Calculated properties

melt-quenched amorphous InGaZnO4 (quench rate 3 K/ps), Zn atom (bonded to 4 O at 1.87 to 2.08 Å), melt-quench model no. 5, without defects / LAK on r2SCAN geometries (remark: such values missed their lab check; a learned potential made the glass) / ⁶⁷Zn quadrupole coupling C_Q (eQV_zz/h) -27.6 MHz